r²SCAN run on monoclinic Cd5B3O9Br in Cm, #8 finished: theoretical density = 5.87 g/cm^3, energy above the lowest-energy combination of other phases = 26 meV atom⁻¹, energy of cohesion = 4.65 eV/atom
r2SCAN+rVV10 run on cubic BiAuRa2 in Fm-3m, #225 finished: volume per atom = 38.2 Å³ per atom
a learned potential, on a structure that the potential relaxed and DFT didn't run on orthorhombic Ag2Pt2ZrCa4 in Pnma, #62 finished: volume after relaxation with a machine-learning interatomic potential instead of DFT = 24.33 Å³ per atom, MLFF formation energy E_form of the MLFF-optimised structure without DFT re-optimisation = -0.452 eV/atom, ΔE_MLIP vs. competing phases (MLIP-relaxed, not DFT-relaxed) = 135 meV atom⁻¹
GGA-PBE run on cubic CdAu2La in Fm-3m, #225 finished: net spin moment = 0.00 μB/atom
the Bethe-Salpeter equation (on r2SCAN's bands) run on tetragonal Pb2BaBrF5 in P4/mmm, #123 finished: lowest singlet exciton binding energy from the Bethe–Salpeter equation = 0.343 eV, energy of the first bright exciton relative to the lowest singlet exciton = 0.000 meV, total oscillator strength of the first bright excitonic transition = 0.34 per nm³, f_osc (first bright exciton, optimal polarization) = 1.0 per nm³
r2SCAN+rVV10 run on LaAlH6 in R-3m finished: volume per atom = 9.6 Å³ per atom
PET-MAD, harmonic (on a structure that the potential relaxed and DFT didn't) run on trigonal ordered CuSe0.5S0.5 in P3m1, #156 finished: minimum optical mode frequency at Γ from a machine-learning force field (MLFF, imaginary modes negative) = 72 1/cm, ML-potential frequency of the top Gamma-point phonon excluding the LO shift = 313 1/cm, lowest cell-doubling zone-boundary phonon frequency (MLIP, imaginary modes shown as negative) = 42 1/cm, MLIP minimum phonon frequency ω_min (negative if imaginary, otherwise 0) = 0 1/cm, highest phonon wavenumber calculated with a machine-learning force field = 328 1/cm, mean phonon frequency ⟨ω⟩ (MLIP) = 181 1/cm
an independent-particle absorption spectrum (r2SCAN, shifted to HSE06's gap) run on rhombohedral Cu3NaK2As2 in R3m, #160, gap: HSE06, wavelength: 589, thickness: 500 finished: calculated absorption onset relative to the band gap = 0.07 eV, index of refraction n for 589 nm light = 3.55, birefringence Δn at 589 nm = 0.832
HSE run on AgZn4Te4Br in R3m finished: calculated energy band gap = 1.94 eV
HSE run on tetragonal WTl4O5 in I4, #79 finished: calculated energy band gap = 2.66 eV
DFT-LDA run on Ba2Pt2I in P63/mmc finished: heat of formation = -1.11 eV/atom
r2SCAN+rVV10 run on orthorhombic zirconyl carbonate in Amm2, #38 finished: lowest optical phonon frequency = 205 1/cm, frequency of the highest optical mode at the Γ point (LO–TO splitting included) = 1648 1/cm, combined spectral width of the hyperbolic regions = 613 1/cm